First-principles data

Within rev-vdW-DF2//r2SCAN+rVV10, RuCp2 adsorbed on α-quartz SiO2(0001) with 9.7 geminal silanols per nm² (coverage 0.70 per nm², intact) (remark: the same calculation in r2SCAN+rVV10 missed its lab check) is found to have an adsorption energy, negative when adsorption is favourable of -0.47 eV.